First-principles data

When the reaction [C3H4F3S]* + Hf(NMe2)4 → NMe2* + [C3H4F3S]Hf(NMe2)3 (Hf(NMe2)4 = tetrakis(dimethylamido)hafnium) at a full inhibitor layer of CF3C2H4SH (bound by CF3C2H4SH + OH* → C3H4SF3* + H2O; 3.3 per nm²) on a-HfO₂ with a surface OH coverage of 6.7 per nm² (A = 1.19 nm² per cell) is calculated with r2SCAN+rVV10 (remark: not checked against measurements; from a constrained structure, not a true saddle; one patch of a glass that a learned potential made), the TS energy relative to separated reactants is 0.64 eV and the ETS − EIS, with the adsorbed state as initial state (IS) is 1.44 eV.